Mg5InY8Ga2 [P4/mmm, tetragonal] (intermediate pair) was studied in LDA, where its density of states within about 0.4 eV of the Fermi level equals 0.828 states/eV per atom.
The (10-10) surface of Co3AuSn2 [P-3m1, trigonal] (3.7 Å thick film) was studied in r²SCAN, where its work function equals 4.43 eV.
The (100) surface of Pt4CuSn [C2/m, monoclinic] (6.6 Å thick film) was studied in r2SCAN+D3(BJ), where its work function equals 5.12 eV.
Neutral interstitial oxygen (O_i) in NiV2O6 [C2/c, monoclinic] (supercell size: 36 atoms, reference: pure elements) was studied in HSE06, where its defect formation energy equals 1.43 eV.
Cs6Ag3AuI2 [C2, monoclinic] was studied in SevenNet-l3i5 (machine-learned potential), where its volume equals 57.5 Å³/atom.
Within HSE06, a neutral Fe vacancy in FeOBr [P2/c] (24-atom cell) is found to have a theoretical widest gap near the Fermi level of 0.836 eV, a theoretical gap between filled and empty levels of 0.000 eV, a net spin moment of the cell of 2 μB and a largest spin moment on one atom of 4.105 μB.
The (100) surface of Rh2O3(II)-type Fe2O3 [Pbcn] (3.4 Å film) was studied in r²SCAN, where its density of states within about 0.2 eV of the Fermi level equals 0.413 states/eV per atom, its spin polarisation near the Fermi level equals 18.40 % and its largest spin moment on one atom equals 3.542 μB.
Neutral interstitial lanthanum (La_i) in La2Ru3CoGa4 [P-4m2, tetragonal] (30 atoms per supercell) was studied in PBEsol (remark: doubtful: two programs disagree under PBEsol), where its largest spin moment on one atom equals 0.151 μB.
In experiments on CdSe (wurtzite, P63mc), the ionisation energy is 6.62 eV (photothreshold). Within HSE06, the (100) surface of CdSe [Pmmn, orthorhombic] (4.3 Å thick film) is found to have an ionization energy of 6.46 eV.
Within PBEsol, a cadmium-on-zinc substitution (CdZn) in Zr4ZnInC2 [P-6m2, hexagonal] (1 out of 4) is found to have a density of states within about 0.4 eV of the Fermi level of 0.554 states/eV per atom.
Cd6SSe2Te3 [Pmm2, orthorhombic] was studied in HSE06, where its lattice constant a equals 4.470 Å, its lattice constant b equals 13.41 Å and its lattice constant c equals 6.286 Å.
A 2D sheet of CdBr2 [R-3m, rhombohedral] (3-layer slab) was studied in MVS, where its mean electron mass equals 0.34 m_e.
InAl4As2Sb3 [Cm] was studied in r2SCAN+SOC, where its hole mass (harmonic mean over directions) equals 0.188 m_e.
Within DD-r2SCANH, a tin-on-silicon substitution (SnSi) in wurtzite-derived BeSiN2 (1 out of 8) is found to have a theoretical widest gap near the Fermi level of 7.203 eV and a theoretical gap between filled and empty levels of 7.203 eV.
Within mBEEF, a tantalum-on-uranium substitution (TaU) in URhGa5 [P4/mmm, tetragonal] (1 out of 4) is found to have a density of states within about 0.4 eV of the Fermi level of 0.759 states/eV per atom, a spin polarisation near the Fermi level of 42.12 %, a net spin moment of the cell of 5.706 μB and a largest spin moment on one atom of 1.956 μB.
Within r²SCAN, Mo substituting for Zr in Ba2ScZrO6 [Fm-3m] (1 in 4) is found to have a spin polarisation near the Fermi level of -29.89 % and a largest spin moment on one atom of 0.154 μB.
The (001) surface of AlBiS2 [P2/c, monoclinic] (11.8 Å thick film) was studied in WC (remark: doubtful: it includes the strain energy of another functional's geometry), where its surface energy equals 0.46 J/m2.
Within PBEsol+D3, Ga substituting for Cd (next to 1 S and 3 Te) in Cd3Zn5S2Te6 [Cm] (1 in 6) is found to have a theoretical widest gap near the Fermi level of 0.413 eV and a theoretical gap between filled and empty levels of 0.000 eV.
Cd substituting for Cu in Pd3Cu [Pm-3m] (1 in 8) was studied in HSE06, where its density of states within about 0.4 eV of the Fermi level equals 0.653 states/eV per atom.
Within PBEsol, NbMo8 [I4/mmm, tetragonal] is found to have a lowest optical phonon at the zone centre (negative if imaginary) of 145.6 cm⁻¹.
Within r²SCAN, the (110) surface of Mg2RhAu [P4/mmm, tetragonal] (11.4 Å thick film) is found to have a mean distance to the nearest neighbour of 2.689 Å, a distance between the film's outermost nuclei of 9.212 Å and a shortest distance between two atoms of 2.599 Å.
A 2D sheet of CoTeS [P3m1, trigonal] (layer count 1) was studied in rMS-RPBEl, where its density of states within about 0.2 eV of the Fermi level equals 0.373 states/eV per atom.
An arsenic-on-tellurium substitution (AsTe) (site 1 of 2) in Hf4SnSe8Te2 [P3m1, trigonal] (1 out of 6) was studied in HSE06+D3(BJ), where its substitution energy equals 1.21 eV.
A (0001)-oriented slab of Co2Se3 (approximately 10 Å thick, with Cr on the outermost Co sites) was studied in PBEsol+SOC (remark: doubtful: the cells may differ in a second way, such as a distortion that only some of them made, so their differences needn't come from the stated change), where its work function equals 5.16 eV.